Computed values

r2SCAN+U run on orthorhombic SmCrO₃ (remark: 4f levels left out) finished: theoretical smallest direct gap = 3.02 eV
r2SCAN-L run on Na2CdGe2Se6 (space group Cc) finished: theoretical smallest direct gap = 1.69 eV